Computed values

transition-state theory on optB88-vdW//r²SCAN+rVV10 (no better than guessing on published processes) predicts that the initial uptake of isopropoxodimethylaluminium after the inhibitor bis(dimethylamino)dimethylsilane (100 Pa; a layer with a one-molecule gap in each cell wherever it stays) on pristine Ru(0001) compared to a-Al2O3 with a surface OH density of 7.2 per nm² (precursor at 10 Pa) (remark: r2SCAN+rVV10 missed its lab check on sticking probabilities; first steps on ideal surfaces, not a film's selectivity; one patch of a glass that a learned potential made; the slab has a lower form; this approach missed its lab check on selectivity; uptake on Ru(0001) may be too high) has a log10 of the uptake rate on Ru(0001) over that on Al2O3 (150 °C) of 0.0.